At the HSE06 hybrid DFT level, AlPtMn6 (Pm-3, #200) (remark: doubtful: it includes the strain energy of another functional's geometry) shows an E_f of -0.03 eV per atom. At the DFT-LDA level, SnPb3S3Te (Amm2, #38) (remark: doubtful: it includes the strain energy of another functional's geometry) shows an E_f of -0.47 eV per atom. According to DFT (PBEsol), Ni2AgAl3 (P3m1) has an E_f of -0.20 eV per atom. At the r²SCAN+rVV10 level, TaZr2HfTe8 (C2/m, #12) shows an E_f of -0.85 eV per atom. At the HSE06 hybrid DFT level, Cs2PdBi2 (Cmcm) shows an E_f of -0.52 eV per atom. According to r2SCAN meta-GGA, InNi4Pt (P-6m2, #187) (remark: doubtful: it includes the strain energy of another functional's geometry) has an E_f of 0.05 eV per atom. At the DFT-LDA level, Pd3Mg3P4 (P-43m, #215) shows an E_f of -0.41 eV per atom. According to HSE06 hybrid DFT, NiV11 (Immm, #71) (remark: doubtful: it includes the strain energy of another functional's geometry) has an E_f of -0.05 eV per atom. According to MACE-MPA-0 (machine-learned potential), HfPdAu6 (C2) has an E_f of -0.27 eV per atom. At the DFT (PBEsol) level, HfFe2Pd9 (P4/mmm) shows an E_f of -0.34 eV per atom. According to r2SCAN meta-GGA, Al4NiFeRu2 (P4mm, #99) has an E_f of -0.58 eV per atom. At the WC level, ordered BaAu2SnSe0.5S2.5Te (P1, #1) (remark: doubtful: it includes the strain energy of another functional's geometry) shows an E_f of -0.66 eV per atom. At the PET-MAD-S 1.6 (machine-learned potential) level, SnIn6Ag (P4/mmm, #123) (remark: doubtful: it relaxed to a cell whose proportions differ from the given one's by over 8%) shows an E_f of 0.05 eV per atom. At the r2SCAN meta-GGA level, Cd4PdCa5 (P4/mmm, #123) shows an E_f of -0.42 eV per atom. At the TM level, MnCr2SnSe6 (R3) (remark: doubtful: it includes the strain energy of another functional's geometry) shows an E_f of -0.46 eV per atom. According to RPA@PBEsol, CoFe2Ni3 (Cm, #8) (remark: doubtful: it includes the strain energy of another functional's geometry) has an E_f of -0.03 eV per atom.